First-principles data

r²SCAN+rVV10 run on SiO2 (amorphous, dried, strained and exposed Si, free OH: 1.4/nm²), N atom (bonded to 2 C and Hf; one of 2 alike) of intact adsorbed Hf(NEtMe)4, adsorption density 0.69 nm⁻² (remark: one small patch, and a learned potential made the glass; the surface is metastable, as it has a lower form; at best metastable, as a reacted form is lower) finished: length of the shortest nitrogen–carbon bond = 1.45 Å, maximum bond distance r_max(N–C) = 1.46 Å, bonded N–Hf distance = 2.04 Å, z coordinate relative to the highest non-hydrogen atom of the slab without adsorbate = 2.2 Å
r²SCAN+rVV10 run on bare Rh(111) surface, N atom (bonded to 2 C and Hf, and to Rh of the surface; one of 3 alike) of intact adsorbed Hf(NMe2)4, adsorption density 1.01 nm⁻² finished: length of the shortest nitrogen–carbon bond = 1.46 Å, maximum bond distance r_max(N–C) = 1.47 Å, bonded N–Hf distance = 2.14 Å, N–Rh bond length to the surface = 2.17 Å, z coordinate relative to the highest non-hydrogen atom of the slab without adsorbate = 2.3 Å
r²SCAN+rVV10 run on CoSi2(111) (bare, Si-Co-Si termination), N atom (bonded to 2 C and Zr) of intact adsorbed Zr(NEtMe)4, adsorption density 0.91 nm⁻² finished: length of the shortest nitrogen–carbon bond = 1.45 Å, maximum bond distance r_max(N–C) = 1.46 Å, bonded N–Zr distance = 2.12 Å, z coordinate relative to the highest non-hydrogen atom of the slab without adsorbate = 4.0 Å
r²SCAN+rVV10 run on OH-terminated amorphous InGaZnO4 (6.9 OH nm⁻²), N atom (bonded to 2 C and Zr; accepting an H bond from O; one of 3 alike) of intact adsorbed Zr(NMe2)4, adsorption density 0.86 nm⁻² (remark: one small patch, and a learned potential made the glass; the surface is metastable, as it has a lower form; at best metastable, as a reacted form is lower) finished: length of the shortest nitrogen–carbon bond = 1.46 Å, maximum bond distance r_max(N–C) = 1.47 Å, bonded N–Zr distance = 2.14 Å, accepted H-bond length (H···acceptor, O donor) = 1.61 Å, z coordinate relative to the highest non-hydrogen atom of the slab without adsorbate = 0.7 Å